First-principles data

Hf on amorphous ZrO2 was studied in r2SCAN with HSE06 band edges (remark: a learned potential made the glass; doubtful), where its hole barrier equals 4.18 eV.